First-principles data

formula, symmetry, system, functional, remark, isotropic ²⁷Al HFCC [MHz], axial part b of the aluminum-27 hyperfine interaction (A∥ = A_iso + 2b) [MHz]
AlN, -, "S_N-Ti_Al complex, charge +1, spin 1/2, about Cs symmetry, nucleus: Al with 4 N at 1.86 to 1.94 Å, 2.76 Å from the atom with the most spin, mean of 2 alike", DD-PBE0 on HSE06 geometries, the isotropic part lacks core polarization, 12.9, -0.46
alpha-Al2O3, "R-3c, #167", "Ni_i center, charge +3, spin 1/2, about Ci symmetry, nucleus: Al with 6 O at 1.80 to 2.12 Å, 2.85 Å from the atom with the most spin, mean of 2 alike", hybrid DFT (HSE06), the isotropic part lacks core polarization, -3.19, 0.73